{"formula": "wurtzite AlN", "sg": "P63mc", "case": "Ga on Al's site next to a vacancy of Al, charge 0, spin 3/2, about Cs symmetry, nucleus: N with 3 Al at 1.86 Å, 3.37 Å from the atom with the most spin", "xc": "hybrid DFT (HSE06)", "isotropic hyperfine parameter A_iso of ¹⁴N [MHz]": 10.3, "¹⁴N dipolar HFCC A_dip (A∥ = A_iso + 2A_dip) [MHz]": 8.85, "C_Q(¹⁴N) [MHz]": 3.70, "quadrupole asymmetry parameter": 0.00, "spin-up minus spin-down electron count in the atom's Voronoi cell [electrons]": 0.568, "integrated s spin density inside the atomic PAW sphere [electrons]": 0.018}
{"formula": "wurtzite gallium nitride", "case": "O_N-V_N associate, charge +1, spin 1/2, about Cs symmetry, nucleus: N with 4 Ga at 1.93 to 1.97 Å, 3.61 Å from the atom with the most spin, mean of 2 alike", "xc": "PBEsol on HSE06 geometries", "isotropic hyperfine parameter A_iso of ¹⁴N [MHz]": 14.2, "¹⁴N dipolar HFCC A_dip (A∥ = A_iso + 2A_dip) [MHz]": 1.01, "C_Q(¹⁴N) [MHz]": -0.43, "spin-up minus spin-down electron count in the atom's Voronoi cell [electrons]": 0.025}
{"formula": "β-silicon nitride", "case": "Pd_Si, charge 0, spin 1, about C1 symmetry, nucleus: N with 2 Si at 1.68 to 1.69 Å and 1 Pd at 2.05 Å, 2.05 Å from the atom with the most spin", "xc": "r²SCAN on HSE06 geometries", "remark": "the ground state is unsure; in a test radical the isotropic part was over 25% off the all-electron value", "isotropic hyperfine parameter A_iso of ¹⁴N [MHz]": 23.4, "¹⁴N dipolar HFCC A_dip (A∥ = A_iso + 2A_dip) [MHz]": 6.46}
{"formula": "cubic BN (boron nitride)", "sg": "No. 216", "case": "H_i-H_i associate, charge +1, spin 1/2, about C3v symmetry, nucleus: N with 1 H at 0.98 Å and 3 B at 1.54 Å, 3.71 Å from the atom with the most spin", "xc": "PBEsol on HSE06 geometries", "remark": "this charge is never the stable one", "isotropic hyperfine parameter A_iso of ¹⁴N [MHz]": 6.37, "¹⁴N dipolar HFCC A_dip (A∥ = A_iso + 2A_dip) [MHz]": 1.35, "C_Q(¹⁴N) [MHz]": 1.30, "spin-up minus spin-down electron count in the atom's Voronoi cell [electrons]": 0.018}
{"formula": "θ-alumina", "sg": "No. 12", "case": "Mg_Al-N_O associate, charge +1, spin 1/2, on the O site with 3 Al at a mean 1.83 Å and the Al site with 6 O at a mean 1.93 Å, about C1 symmetry, nucleus: N with 1 O at 1.38 Å and 2 Al at 1.91 to 2.10 Å, part of the defect and with the most spin", "xc": "r²SCAN on HSE06 geometries", "remark": "in a test radical the isotropic part was over 25% off the all-electron value", "isotropic hyperfine parameter A_iso of ¹⁴N [MHz]": 52.5, "¹⁴N dipolar HFCC A_dip (A∥ = A_iso + 2A_dip) [MHz]": 38.2}